[HSE] V_Ga near the interface of Al₂O₃ on Ga-terminated GaAs(001), interface 1 (Al₂O₃ on the upper cation-terminated (001) face of GaAs), 0.1 Å into GaAs, bonded to 2 As + 3 O (remark: one site in one model; a metastable level; includes a wider rearrangement of the stack; not converged with the cell's size; this method missed its lab check): (0/-1) charge transition level above the VBM of GaAs = 0.02 eV, Ec − E(0/-1), GaAs = 1.23 eV, trap energy ET − EV for the 0/-1 transition, with respect to the a-Al₂O₃ valence band = 2.78 eV, separation between the amorphous Al₂O₃ conduction-band edge and the 0/-1 trap level, EC − Et = 2.66 eV, (-1/-2) charge transition level above the VBM of GaAs = 0.87 eV, Ec − E(-1/-2), GaAs = 0.38 eV